Computed values

| Crystal | Symmetry | Case | Theory | Remark | Result |
|---|---|---|---|---|---|
| Li2BaSiO4 | I-42m | -1% biaxial strain in the (100) plane | r²SCAN | doubtful | hole eff. mass (directional harmonic avg.) 1.224 m_0 |
| triclinic C14H10As4 | P-1 | - | r2SCAN+D3(BJ) | - | V/N 12.2 Å³/atom |